{"compound": "HfZrO4", "space_group": "Pc", "system": "La on Zr's site, net spin 3 μB at charge +2 and 2 μB at charge +1", "method": "r²SCAN", "remark": "the same atoms are lower as another defect; the spin is unsure; one charge would lose its carrier to a band; the host itself traps this carrier about as well; this method missed its lab check", "ε(+/2+) − E_v [eV]": -0.13, "E_c − ε(+/2+) [eV]": 4.60}
{"compound": "Aurivillius-phase Ta2Bi2SrO9", "space_group": "Cmc21", "system": "Bi-site Be (Be_Bi)", "method": "DD-RSH-CAM", "remark": "this method missed its lab check", "ε(2+/3+) − E_v [eV]": 1.66, "E_c − ε(2+/3+) [eV]": 2.78, "ε(-/2+) − E_v [eV]": 1.69, "E_c − ε(-/2+) [eV]": 2.75}
{"compound": "rhombohedral Bi2Se3", "space_group": "R-3m", "system": "interstitial Si (Si_i)", "method": "r²SCAN+rVV10 with HSE06 band edges", "remark": "a lower state may be missing; spin-orbit coupling matters here, and is left out; this method missed its lab check", "ε(2+/4+) − E_v [eV]": 0.55, "E_c − ε(2+/4+) [eV]": 0.26}
{"compound": "one additional Ir atom in an amorphous SiOₓ network with x = 1.5", "system": "average of the lowest-energy sites of the cells", "method": "r²SCAN+rVV10 on r²SCAN geometries", "remark": "not checked against measurements; the glass is a bond-switching model", "ε(0/+) − E_v [eV]": 0.93, "ε(-/0) − E_v [eV]": 1.66}
{"compound": "interstitial Pt inside the layer in free-standing monolayer 2H-MoTe2", "method": "r²SCAN+rVV10", "remark": "such values missed their lab check", "ε(-/0) − E_v [eV]": 1.00, "E_c − ε(-/0) [eV]": 0.18, "ε(0/-1) − E_vac [eV]": -4.08, "ε(2-/-) − E_v [eV]": 1.60, "E_c − ε(2-/-) [eV]": -0.43, "ε(-1/-2) − E_vac [eV]": -3.47}
{"compound": "bixbyite Y2O3", "system": "Y-site Sb (Sb_Y), Y site, CN = 6 (O), d_avg = 2.28 Å, M = 0 μB (q = +2), 1 μB (q = +1)", "method": "HISS", "remark": "one charge is never the lowest (negative U); this method missed its lab check", "ε(+/2+) − E_v [eV]": 4.47, "E_c − ε(+/2+) [eV]": 1.95}
{"compound": "zinc blende GaP", "system": "Ga-site Ni (Ni_Ga), most favourable atomic arrangement for each defect charge", "method": "DD-r²SCAN", "remark": "the spin is unsure; not checked against measurements", "ε(-/0) − E_v [eV]": 0.51, "pressure coefficient of ε(0/-1) − E_V [meV/GPa]": 9, "d[E_C − ε(0/-1)]/dP [meV/GPa]": -27, "expt.": "GaP (F-43m): defect level above the valence band 0.51 eV (for Ni, first acceptor, substitutional, DLTS)"}
{"compound": "HfO2", "space_group": "P42/nmc", "system": "Hf-site Rh (Rh_Hf)", "method": "DD-RSH-CAM", "remark": "less sure for a partly filled d or f shell", "ε(0/2+) − E_v [eV]": 2.35, "E_c − ε(0/2+) [eV]": 5.00, "ε(-/0) − E_v [eV]": 2.95, "E_c − ε(-/0) [eV]": 4.40, "ε(2-/-) − E_v [eV]": 3.40, "E_c − ε(2-/-) [eV]": 3.94}